Calculations on Cu3Au-type Pt3Mn with optB88-vdW yield a density of states within about 0.2 eV of the Fermi level of 0.815 states/eV per atom, a spin polarisation near the Fermi level of 18.22 %, a shear modulus (Hill average) of 80.94 GPa, a Young's modulus (Hill average) of 215.7 GPa, an elastic constant C11 of 282.6 GPa and an elastic constant C12 of 181.0 GPa.
With PBE+SOC, we obtain for a sheet of HfMoS4 a density of states within about 0.2 eV of the Fermi level of 0.548 states/eV per atom.
Calculations on 1T'-TaTe2 (C2/m, monoclinic) with DFT-LDA yield a density of states within about 0.2 eV of the Fermi level of 0.363 states/eV per atom.
Calculations on HfWS2Se2 (P3m1, trigonal) with rev-vdW-DF2 yield a density of states within about 0.2 eV of the Fermi level of 0.163 states/eV per atom.
Calculations on MoNbSnSe6 (P3m1, trigonal) with GGA-PBE yield a density of states within about 0.2 eV of the Fermi level of 0.416 states/eV per atom.
With GGA-PBEsol, we obtain for GaScGeO (R-3m, rhombohedral) a density of states within about 0.2 eV of the Fermi level of 0.140 states/eV per atom.
With GFN1-xTB (tight binding), we obtain for PbGe5C2 (P3m1, trigonal) (at 16 GPa) a density of states within about 0.2 eV of the Fermi level of 0.154 states/eV per atom.
With DFT-LDA, we obtain for PbBeSeS (Pmm2, orthorhombic) a density of states within about 0.2 eV of the Fermi level of 0.095 states/eV per atom.
With GGA-PBE, we obtain for Bi2CuAgNi4 (Pm, monoclinic) (on the lattice of Ni4AgCuSn2) a density of states within about 0.2 eV of the Fermi level of 0.726 states/eV per atom.
With GGA-PBE, we obtain for Hf5CN4 (R-3m, rhombohedral) (+1.5% biaxial strain in the (0001) plane) a density of states within about 0.2 eV of the Fermi level of 0.285 states/eV per atom, an energy relative to the unstrained cell of 8.399 meV/atom and a mean in-plane stress, positive in tension of 7.444 GPa.
Calculations on AgCoCu2 (Pmmm, orthorhombic) with GGA-PBE yield a density of states within about 0.2 eV of the Fermi level of 0.909 states/eV per atom, a spin polarisation near the Fermi level of -66.97 %, a Drude plasma energy (mean over directions) of 5.717 eV and a resistivity times mean free path, ρλ (mean over directions) of 9.934 10⁻¹⁶ Ω m².
With GGA-PBEsol, we obtain for GaV6Si (Pm-3, cubic) (-4.5% biaxial strain in the (001) plane, other dimensions held) a density of states within about 0.2 eV of the Fermi level of 1.329 states/eV per atom, an energy relative to the unstrained cell of 80.98 meV/atom and a mean in-plane stress, positive in tension of -25.50 GPa.